At the PBEsol on r2SCAN+rVV10 geometries level, a free-standing (-111) film of 6 cation layers cut from monoclinic (P21/c) HfO2 (bare, doped with 1 Ba for Hf and 1 O vacancy per 44 Å² cell, dopants in the second cation layer) (remark: not checked against measurements) shows a solution energy (taking up rock-salt BaO and giving off monoclinic HfO2) of 1.601 eV per Ba and a change in E_vac(dopant side) − E_vac(far side) due to doping of -0.56 eV.